Calculated properties

PBEsol on r2SCAN geometries gives an interstitial Sn atom in phosphosilicate glass with P/Si ratio 1/8 (charge state +1, E_F at midgap, averaged over the lowest-energy site of each cell) (remark: not checked against measurements; the glass is a bond-switching model) a dissolution energy relative to bulk Sn of 2.07 eV and a solution energy relative to a free Sn atom of -1.50 eV.
harmonic transition-state theory on r2SCAN+rVV10//rev-vdW-DF2 predicts that HCOOH(ads) → CHOH(ads) + O(ads) on Ir(111) at a CO precoverage of 7.8 nm⁻² (periodic surface cell of 1.03 square nanometres) (remark: the same calculation in rev-vdW-DF2 missed its lab check on clean surfaces' barriers; the layer rearranges into a higher form than its reference, and a lower one may exist; the barrier may be too high, as the path starts above the reactants' lowest state) has a log₁₀(k_−1/s⁻¹), reverse step, per site with θ = 1 for each reacting adsorbate, T = 300 °C of 5.0.
PBEsol ΔSCF on r2SCAN+rVV10 geometries gives a C atom (in C6H5CoO; bonded to O and Co, and to Pd of the surface) of the adsorbed product of the step CoCp(CO)2 → Co(C5H5)(CO)* + CO* on adsorbate-free Pd (111) facet (adsorbed at a surface density of 0.95 × 10¹⁴ per cm²) (remark: not checked against measurements; may be in another magnetic state; the product may have lower forms) a C 1s CLS (ref. C bonded to O and Co in gaseous Co(C5H5)(CO)2, work function of the adsorbate-free surface added) of -1.73 eV.
HISS + one-dimensional multiphonon theory with HSE06 coupling gives Sb at the Hf position in HfZrO4 (space group Pc, no. 7) (spin-polarized, total moment 0 μB at charge state +1 and 1 μB at charge state 0) (remark: one charge is never the lowest (negative U); from an extrapolated curve; other routes probably dominate; such values missed their lab check badly, and real capture can be far faster) a direct non-radiative multiphonon capture cross-section for electrons at 300 K, defect initially in charge state +1 of 2.3e-14 cm².
HSEsol gives C at the Al position paired with the Al vacancy in sapphire (Al2O3) (ground-state configuration in each charge state) (remark: not checked against measurements) a minimum principal component of the elastic dipole tensor, charge state -2, Fermi level at the valence band maximum (positive for expansion) of 7.0 eV, a median eigenvalue of P_ij for q = -2 and E_F = E_v (positive = lattice expansion) of 10.2 eV and a most positive principal value of the elastic dipole tensor for charge state -2, Fermi level pinned at the VBM (positive for an expansive defect) of 10.2 eV.
rev-vdW-DF2 gives a supported Re cluster of 3 atoms on α-SiO2(101) (cristobalite) with 4.9 single SiOH/nm² (non-reacted adsorption configuration) (remark: the same calculation in r2SCAN+rVV10 missed its lab check; may include a change of the surface itself; rests on an intact structure that is metastable against reacting with the surface; the flat form isn't level) an energy difference between heaped or upright and flat-lying structures (former minus latter) of 0.11 eV.
ωB97X-D3(BJ) predicts that the gas-phase abstraction Al(CH3)2Cl + CF3 → Al(CH2)(CH3)Cl + CHF3 has a reaction entropy change ΔS at 298 K and a pressure of 1 bar of -5.6 J/(mol K) and a zero-point energy correction to the reaction enthalpy of 2.1 kJ/mol.
rev-vdW-DF2 gives Ti(CH3)2Cp2 adsorbed on Si-terminated C54-TiSi2(111) precovered with 3.9 N(CH3)2 per nm² (periodic surface cell of 1.82 square nanometres) (remark: this method missed its lab check on clean surfaces; the search may have missed a lower arrangement of the layer) a chemisorption or physisorption energy (negative if bound) of -0.55 eV and a change in adsorption energy relative to the clean surface (positive = weaker binding) of 0.12 eV.
LAK on r2SCAN geometries gives an O atom (bonded to 1 In and 2 Ga at 1.90 to 2.07 Å) in amorphous mixed oxide of indium, gallium and zinc in the atomic proportions 3:2:1 (quenched sample no. 3, free of defects) (remark: such values missed their lab check; a learned potential made the glass) a NQCC C_Q for ¹⁷O of 3.79 MHz.
r²SCAN predicts that a Zn atom (with a share of the trapped electrons; neighbours O at 1.96, 2.00 and 2.09 Å; nearest metal Ga at 2.45 Å; 3.05 Å from the defect) at interstitial H (charge -1; as a hydroxyl; nearest metals Ga at 2.3 Å, Ga at 2.6 Å, Ga at 2.7 Å, Zn at 3.0 Å and Ga at 3.2 Å) in a-Ga-Zn-O (cation ratio Ga:Zn = 5:1) (remark: not checked against measurements; a learned potential made the glass; metals trap two of the electrons; includes a lasting rearrangement of the glass; without the cell's charged background, about 0.2 eV higher per unit of positive charge; with the core hole its sign may differ) has a Zn 1s binding energy shift in the initial-state approximation, relative to the Zn mean in the pristine film of 0.75 eV and a ΔE_B(Zn 1s, initial state) with respect to the same site in the defect-free cell of 0.85 eV.
PBE0-D3(BJ) on r2SCAN+rVV10 geometries gives the reaction Sr-O + HF → Sr-F + H-O of one molecule with one Sr-O bond in vitreous SrTiO3 (for one 2.66 Å bond chosen for a low-energy transition state, attacked Sr bonded to 7 O, leaving O bonded to 1 Ti and 3 Sr at 81°, 107° and 136° to that bond) (remark: a learned potential made the glass; the molecule falls apart with no barrier; the attacked bond doesn't fully break) a computed cell bandgap at the Γ point after the reaction of 5.19 eV.
r2SCAN-D4/SMD//B3LYP-D4 predicts that the reaction of HOCl with Si(OH)2(SiH3)2 in water to give HCl and Si(OH)2(SiH3)(OSiH3) (undissociated solutes at 1 mol L⁻¹ in pure water, no explicit solvent molecules) (remark: checked against only a few measurements) has a free-energy change ΔG from reactants to products at 25 °C of -453.2 kJ/mol.
HSE predicts that Mn at the Ga position paired with the N vacancy in α-GaN (net magnetization 4 μB (q = +1), 5 μB (q = 0), metastable geometry for q = +1) (remark: such values missed their lab check) has a Franck–Condon shift d_FC in charge state +1, from the geometry of charge state 0 of 0.63 eV, a mean number of phonons emitted (Huang–Rhys factor) on relaxing in charge state +1 from the charge 0 geometry of 18, a 1D effective phonon energy ħΩ, charge +1, +1/0 CCD of 30 meV, a Franck–Condon shift d_FC in charge state 0, from the geometry of charge state +1 of 0.78 eV, a mean number of phonons emitted (Huang–Rhys factor) on relaxing in charge state 0 from the charge +1 geometry of 21 and a 1D effective phonon energy ħΩ, charge 0, +1/0 CCD of 32 meV.
RPBE on r2SCAN geometries gives Os at the Si position in Ti5Si3 (space group P6_3/mcm, no. 193) (element-rich limits at μ_i = μ_i(pure element) or where a vacancy formation energy reaches zero, other compounds neglected) (remark: not checked against measurements) an Os impurity formation energy in the Ti-rich limit, referenced to bulk Os of -0.29 eV and an Os impurity formation energy in the Si-rich limit, referenced to bulk Os of 1.72 eV.
CCSD(T)//ωB97X-D3(BJ) gives the reaction Pt(CO)3(g) → Pt(CO)2(g) + CO(g) (remark: not checked against measurements) a bond dissociation energy (BDE) at 0 K of 0.79 eV.
LAK on r2SCAN geometries predicts that an O atom (bonded to 2 In and 2 Ga at 1.95 to 2.25 Å) in a-In-Ga-O (cation ratio In:Ga = 1:5) (quenched sample no. 4, free of defects) (remark: such values missed their lab check; a learned potential made the glass) has a NQCC C_Q for ¹⁷O of 2.42 MHz.
PBE0-D3(BJ)/SMD//B3LYP-D4 gives the aqueous cleavage of the Si-Ge bond of Si(OH)3-Ge(GeH3)3 (a cluster model of SiGe) by HF (3 further explicit waters, etchant at 1 mol/L, associative path) (remark: this method missed its lab check; the change with temperature is unreliable; ωB97M-V's barriers for Ge and SiGe are far above those from measured etch rates) a log10(k_Eyring/s⁻¹) per bond at 80 °C with 1 mol/L etchant of 3.7.
r2SCAN+rVV10//rev-vdW-DF2 predicts that CH2CCH* dissociation to CH2* + CHC* on NiAl(100)-Al (remark: the same calculation in rev-vdW-DF2 missed its lab check) has a forward activation barrier from the adsorbed reactant of 2.03 eV.
PBEsol on r2SCAN geometries gives a single Co impurity atom in glassy SiO2 with 1 OH group to 6 Si (averaged over the lowest-energy site in each cell) (remark: not checked against measurements; the glass is a bond-switching model) an ε(2+/+) − E_v of 1.82 eV, an ε(+/0) − E_v of 3.01 eV and an ε(0/-) − E_v of 3.92 eV.
LAK on r2SCAN geometries predicts that ZnO (P63mc) with Ti on 6.25% of the Zn sites (2.6×10²¹ cm⁻³) (periodic array of neutral dopants, at the undoped r2SCAN lattice, site symmetry m, no spin-orbit coupling) (remark: not checked against measurements; another form is close in energy, and other methods may prefer it) has a mean energy of the second-lowest majority-spin Ti d level in the conduction band above the valence band edge of 3.61 eV, an E_min − E_VBM of the second-lowest majority-spin Ti d level in the conduction band of 3.39 eV, an upper edge of the second-lowest majority-spin titanium d level in the conduction band above the valence-band maximum of 4.25 eV, a filling of the second-lowest majority-channel Ti d resonance in the conduction band of 0.0 % and a Ti projection of the second-lowest majority-spin Ti d-like band in the CB of 74 %.
DD-RSH-CAM gives interstitial Mn in Ga7AlAs8 (space group F-43m) (an ordered alloy) (remark: a lower state may be missing; a further charge may be stable; this method missed its lab check) a highest thermodynamically stable charge state of 2 e and a minimum stable charge q_min of 0.00 e.
optB88-vdW//rev-vdW-DF2 predicts that HCHO* → CH2* + O* on Ru(0001) precovered with 1.3 dmbd nm⁻² (1.59 nm² cell, dmbd: 2,3-dimethylbutadiene) (remark: not checked against measurements) has a reaction energy E_rxn, non-interacting separate adsorbates of -0.94 eV.
ωB97M-V//ωB97X-D3(BJ) gives the gas-phase ligand-exchange reaction Ni(CH2CHCH2)2 + GeH4 → NiH(CH2CHCH2) + GeH3CH2CHCH2 an Eckart tunneling correction factor for the highest transition state at 100 °C of 1, an Eckart tunneling correction factor for the highest transition state at 200 °C of 1, an Eckart tunneling correction factor for the highest transition state at 300 °C of 1 and an Eckart tunneling correction factor for the highest transition state at 400 °C of 1.
r2SCAN+rVV10 predicts that a short-circuited RuO2(100)/Hf0.5Zr0.5O2(001)/RuO2(100) capacitor with a polar Pca2_1 film and O-terminated electrodes (10 cation planes thick, ordered alloy, rutile RuO2 strained to fit the film, abrupt single-domain model, polarization counted from cubic fluorite) (remark: not checked against measurements; sensitive to spin) has a D-field in the middle of the film of 38.2 μC/cm².
r2SCAN ΔSCF on HSE06 geometries gives an added F atom (bonded to 2 Zn at 2.07 to 2.10 Å and 1 In at 2.10 Å; 2.5 Å into the amorphous InGaZn4O7 from the interface) at an O vacancy with added 2 F (charge 0; 1.3 Å into the amorphous InGaZn4O7 from the interface) in a stack of all-amorphous HfO2-on-InGaZn4O7 stack (remark: atoms' shifts narrowly missed their lab check; one small model of the interface) a XPS binding energy of F 1s from the valence-band edge of amorphous InGaZn4O7, with single-line calibration to experiment of 683.39 eV.
transition-state theory on RPBE//r2SCAN+rVV10 gives the ligand transfer F* + SiCl4 → Cl* + SiFCl3, which hands Cl to a top Sc atom (originally bonded to 6 F) on ScF3(100) surface at a six-coordinate site (in-plane supercell area: 1.62 nm2) (remark: r2SCAN+rVV10 missed its lab check on barriers; this method's largest rise lies between other states) a log10 of the gas-surface reaction rate per open site in s⁻¹ at 1 Torr and 150 °C, gas phase as the initial state of -9.4, a log10 of the gas-surface reaction rate per open site in s⁻¹ at 1 Torr and 250 °C, gas phase as the initial state of -7.5 and a log10 of the gas-surface reaction rate per open site in s⁻¹ at 1 Torr and 350 °C, gas phase as the initial state of -6.2.
HSE06 on r2SCAN geometries gives an O atom (bonded to 3 In; to 4 In without the defect; 2.80 Å from the defect) at interstitial H (charge -1; as H on metal; nearest metals In at 1.7 Å, In at 2.5 Å, In at 3.1 Å, In at 3.3 Å and In at 3.4 Å) in a-In-Zn-O (cation ratio In:Zn = 5:1) (remark: such values missed their lab check; a learned potential made the glass; usually not the lowest form at this charge; includes a lasting rearrangement of the glass) a NQCC C_Q for ¹⁷O of 2.01 MHz.
r2SCAN ΔSCF gives a S substitutional paired with Ni at an interstitial site in diamond cubic Si (charge +2, atom: S with 1 Ni at 2.16 Å and 3 Si at 2.31 to 2.55 Å, part of the defect) (remark: such values missed their lab check, which had only other elements; one k-point can split like atoms by about 0.3 eV) an initial-state contribution to the S 2p core-level shift relative to substitutional S on the Si site in charge state 0 of 0.88 eV.
r²SCAN predicts that an O atom (bonded to 2 Ga and 1 Zn; 3.25 Å from the defect) at an O vacancy (charge 0; the missing O was bonded to 2 Ga and 1 Zn; nearest metals Ga at 1.6 Å, Ga at 1.9 Å, Zn at 2.6 Å, Ga at 3.0 Å and Ga at 3.1 Å) in amorphous mixed oxide of indium, gallium and zinc in the atomic proportions 1:2:1 (remark: such values missed their lab check; a learned potential made the glass) has a NQCC C_Q for ¹⁷O of 5.37 MHz and a quadrupolar asymmetry of 0.59.
r²SCAN gives a native N interstitial paired with a native N interstitial in wurtzite AlN (space group P6_3mc, no. 186) (charge 0, C1 symmetry, local vibrational mode: the highest of 3, mainly a stretch of N-N) a proportion of the vibrational mode's kinetic energy carried by one atom of the defect's nitrogen pair of 0.50, a fraction of the mode's kinetic energy on the other of the two defect N atoms of 0.49 and an angle between the c axis and the displacement of one of the two N atoms in the defect of 38 °.
LAK on r2SCAN geometries predicts that an O atom (bonded to 1 Ga and 3 Zn at 1.88 to 2.05 Å) in amorphous mixed oxide of indium, gallium and zinc in the atomic proportions 1:1:4 (quenched sample no. 6, free of defects) (remark: such values missed their lab check; a learned potential made the glass) has a NQCC C_Q for ¹⁷O of 2.64 MHz.
ωB97X-D3(BJ) gives the gas-phase addition MoO2Br2 + SiH3N(CH3)2 → MoO(N(CH3)2)(SiH3O)Br2 a Hirshfeld charge of Mo in the first reactant of 0.83 e, a length of the reacting Si–N bond in the second reactant of 1.72 Å, a Mayer bond order of the reacting Si-N bond in the second reactant of 1.11 and a Hirshfeld (stockholder) charge of silicon in the second reactant of 0.34 e.